Simulation summary

Hf₂N (hafnium nitride) [P-3m1, No. 164]; r2SCAN+rVV10; magnetization M: 0.00 μB per atom